Computed values

I₆SbY (R3)
functional: r²SCAN+rVV10
bulk modulus: 12 GPa